B2 GaCo (space group Pm-3m), external pressure of 3 GPa by r2SCAN (remark: without LO-TO splitting) → ω<sub>max</sub>(Γ) 252 cm⁻¹